1. InZr2Te4 [P2/m, No. 10]: r²SCAN, from the optical spectrum plasma energy of the free electrons 2.61 eV
2. UHf4N6 [Cmcm]: r²SCAN, from the optical spectrum plasma energy of the free electrons 2.20 eV
3. Sr2Ni3Ge5 [Ibam, No. 72]: r²SCAN, from the optical spectrum plasma energy of the free electrons 3.62 eV
4. V2Mn3Al [P-3m1, No. 164]: r²SCAN, from the optical spectrum plasma energy of the free electrons 3.91 eV
5. MoB-type tungsten monoboride, wavelength: 633, thickness: 10: r²SCAN, from the optical spectrum plasma energy of the free electrons 5.91 eV
6. ScRu6P4 [P-6m2, No. 187], wavelength: 633, thickness: 10: r²SCAN, from the optical spectrum plasma energy of the free electrons 3.05 eV
7. 1T-rhodium ditelluride: r²SCAN, from the optical spectrum plasma energy of the free electrons 5.36 eV
8. Hf7N8 [P-1, No. 2], wavelength: 633, thickness: 10: r²SCAN, from the optical spectrum plasma energy of the free electrons 4.95 eV